Computed values

ωB97M-V//ωB97X-D3(BJ) gives the gas-phase proton-transfer ligand exchange between MoO₂F₂ and (CH₃)₃CNH₂ forming MoO₂((CH₃)₃CNH)F + HF (remark: this method missed its lab check on activation energies; the saddle lies below the separated products) an activation enthalpy at 298 K (from separated reactants, singlet path) of 19.3 kJ/mol.
transition-state theory on r²SCAN+rVV10 gives the reaction N-H* + SiH2(NEt2)2 → N-SiH2(NEt2)* + HNEt2 (first ligand exchange) on AlN(101̄0) with every surface Al capped by one NH₂ and every surface N by one H (0.93 nm² cell) (remark: this method missed its lab check on barriers; a higher saddle may lie on the way; crowded by its periodic images) a log10 of the rate constant of crossing the barrier in s⁻¹ (from the adsorbed state, 100 °C) of 0.6, a log10 of the rate constant of crossing the barrier in s⁻¹ (from the adsorbed state, 200 °C) of 2.9, a log10 of the rate constant of crossing the barrier in s⁻¹ (from the adsorbed state, 300 °C) of 4.4 and a log10 of the rate constant of crossing the barrier in s⁻¹ (from the adsorbed state, 400 °C) of 5.4.
DD-r²SCAN gives C on the La site (C_{La}) in hexagonal La₂O₃ (net spin 2 μB at charge -3 and 1 μB at charge -4) (remark: the same atoms are lower as another defect) a mass-weighted displacement ΔQ between the charge states (-3/-4) of 3.24 amu^½ Å and a largest displacement of an atom between the charge states (-3/-4) of 0.16 Å.
r²SCAN on HSE06 geometries gives F on O's site next to F on O's site in theta-Al2O3 (C2/m) (charge +1, spin 1/2, on the O site with 3 Al at a mean 1.83 Å and the O site with 3 Al at a mean 1.79 Å, about C1 symmetry, nucleus: O with 3 Al at 1.76 to 1.88 Å, 3.07 Å from the atom with the most spin) (remark: this charge is never the stable one; in a test radical the isotropic part was over 25% off the all-electron value) an isotropic ¹⁷O hyperfine coupling a of -35.3 MHz and an axial ¹⁷O hyperfine coupling b (A∥ = a + 2b) of -4.71 MHz.
rev-vdW-DF2 predicts that solid Mn2(C9H20N3)2(hmds)2 (C9H20N3 has SMILES CCN(CC)C(=[N-])N(CC)CC) (molecular crystal, space group P-1, 2 formula units per primitive cell) (remark: the crystal's bond lengths may be wrong, to judge by measurements) has a mean Mn-N bond length of 1.979 Å, a mean bridged Mn-Mn distance of 2.634 Å, a shortest intermolecular H-H contact of 2.11 Å, a shortest intermolecular C-H contact of 2.75 Å and a shortest intermolecular C-C contact of 3.61 Å.
HISS gives H_i near the interfaces of HfO₂ with a SiO₂ interlayer on Si(001) (2.0 Å into the amorphous HfO2 from interface 3, the second interface of SiO2 with HfO2, bonded to 1 O at charge +1, bonded to 2 Hf at charge -1, Fermi level at the VBM of Si, against H2 molecules) (remark: one site in one model; its depth differs with its charge; not checked against measurements) a formation energy (charge -1) of 0.95 eV.
RPBE//rev-vdW-DF2 gives the bond-breaking step that turns adsorbed CH₃CCH into adsorbed CH₂CCH plus hydrogen adatom on Co/Si-terminated CoSi₂(110) (remark: not checked against measurements) a reaction energy (each species adsorbed separately) of 0.72 eV.
HSE06 gives Cd on the Si site (Cd_{Si}) in low quartz (SiO₂) (charge +2, spin 2, about C2 symmetry, nucleus: Si with 4 O at 1.60 to 1.63 Å, 3.59 Å from the atom with the most spin, mean of 2 alike) (remark: a lower, rearranged state exists; the ground state is unsure; the isotropic part lacks core polarization) a principal ²⁹Si hyperfine value (smallest in size) of 0.61 MHz, a principal ²⁹Si hyperfine value (middle in size) of 0.96 MHz and a principal ²⁹Si hyperfine value (largest in size) of 0.98 MHz.
B3LYP-D4/C-PCM gives the intermediate in the aqueous cleavage of the Si-H bond of Si(SiH3)2(OH)-H (a cluster model of silicon) by F⁻ with NH4⁺ (3 further explicit waters, etchant at 1 mol/L, its parts already together, associative path; at this point: adduct) a Si-H distance (bond to the leaving group) of 1.478 Å, a Si-F distance (new bond) of 2.256 Å and an angle between the new bond and the bond to the leaving group of 79 degrees.
r²SCAN+rVV10 gives a single Rh adatom on Pd(100) (remark: this method missed its lab check on barriers; the slab's magnetism may be an artefact) a hopping diffusion barrier in the easiest direction of 1.030 eV and a barrier for exchange with a surface atom of 0.788 eV.
TASK predicts that an O vacancy with added 2 H near the interface of amorphous ZrO2 on amorphous Al2O3 (0.1 Å into the amorphous Al2O3 from interface 1) (remark: one site in one model; a metastable level in HSE06; the passivant doesn't stay bonded at the defect; the defect moves or rebonds away from this site; its depth differs with its charge; the same calculation in HSE06 missed its lab check) has a transition level above valence band of amorphous ZrO2 (+4/+3) of 3.59 eV.
PBEsol ΔSCF on r²SCAN+rVV10 geometries predicts that an F atom (bonded to 2 Ru of the surface) of reacted hexafluorobutadiene (split into F (on Ru) and C4F5 (on O and Ru)) on Ru(0001) with a quarter monolayer of atomic oxygen adsorbed at hcp hollows in a (2×2) arrangement (coverage 0.99 per nm²) (remark: not checked against measurements; other products may be lower) has a core-level F 1s binding-energy shift (relative to F bonded to C in gaseous C4F6, F-C 1.31 Å, after adding the adsorbate-free surface's work function) of -6.42 eV.
r2SCAN gives an O vacancy near the SiO₂/polar-Al₀.₂₅Ga₀.₇₅N interfaces (4.1 Å into the amorphous SiO2 from interface 2, the N face, (000-1), of Al0.25Ga0.75N against SiO2, at a site bonded to 2 Si) (remark: one site in one model; shallow levels aren't counted) a stable charge with the Fermi level at the VBM of Al0.25Ga0.75N of 2 e and a stable charge with the Fermi level at the CBM of Al0.25Ga0.75N of 0.00 e.
HSE06 on r²SCAN geometries gives an O atom (bonded to 2 Ga and 1 Zn; 2.63 Å from the defect) at an O vacancy with one H 2.1 Å away (charge -1; as H on metal; the missing O was bonded to 1 In, 1 Ga and 1 Zn; the metals nearest to the vacant site are Zn at 1.5 Å, Ga at 1.6 Å, In at 2.4 Å, Ga at 3.1 Å and Zn at 3.3 Å) in amorphous In-Ga-Zn oxide (In:Ga:Zn = 1:3:2) (remark: such values missed their lab check; a learned potential made the glass; the structure isn't a minimum in HSE06; metals trap two of the electrons, and in HSE06 such forms are almost never as stable as charge +1) a quadrupole coupling C_Q of ¹⁷O of 4.22 MHz.
r2SCAN predicts that an O atom (bonded to 4 In; 3.10 Å from the defect) at an O vacancy holding one H (charge -1; as H on metal; the missing O was bonded to 4 In; nearest metals In at 1.9 Å, In at 1.9 Å, In at 2.2 Å, In at 2.7 Å and In at 3.9 Å) in amorphous In-Ga-Zn oxide (In:Ga:Zn = 4:1:1) (remark: such values missed their lab check; a learned potential made the glass; it may ionize in a larger cell; metals trap two of the electrons, and in HSE06 such forms are almost never as stable as charge +1) has a quadrupole coupling C_Q of ¹⁷O of -3.36 MHz and a field-gradient asymmetry η of 0.52.
HSE06+D3(BJ) gives a missing sulfur atom with 2 added fluorine atoms near the monolayer-WS₂/amorphous-HfO₂ interface (1.5 Å into the monolayer WS2 from interface 1) (remark: one site in one model; a metastable level; includes a wider rearrangement of the stack; this method missed its lab check) a transition level above valence band of monolayer WS2 (+1/0) of 0.00 eV.